ordered In0.5Ga0.5P3O9 (space group P1) by r²SCAN+D3(BJ) (remark: doubtful: it includes the strain energy of another functional's geometry) => enthalpy of mixing ΔH_mix from the Cc end members InP3O9 and GaP3O9 0.521 meV atom⁻¹